Computed values

r2SCAN run on CaNiCuGa (space group R3m) finished: elastic constant (C11) = 175 GPa, elastic constant (C12) = 68.2 GPa, elastic constant (C13) = 22.7 GPa, elastic constant (C33) = 97.2 GPa, elastic constant (C44) = 15.4 GPa, elastic constant (C14) = 1.0 GPa
r2SCAN run on ReB2-type OsB₂ finished: reflectance (450 nm) = 49 %, reflectance (550 nm) = 47 %, reflectance (633 nm) = 42 %, reflectance (650 nm) = 41 %